First-principles data

According to r2SCAN meta-GGA, cubic MgAlF$_6$ in #225 has an Al 3p partial density of states at the Fermi level per eV per Al atom of 0.005 and a F 2p partial density of states at the Fermi level per eV per F atom of 0.82.
At the r2SCAN meta-GGA level, monoclinic La$_3$Pt$_2$Au$_4$ in #12 shows a La 5d partial density of states at the Fermi level per eV per La atom of 0.84, a La 4f partial density of states at the Fermi level per eV per La atom of 0.092, a Pt 5d partial density of states at the Fermi level per eV per Pt atom of 0.15 and an Au 5d partial density of states at the Fermi level per eV per Au atom of 0.053.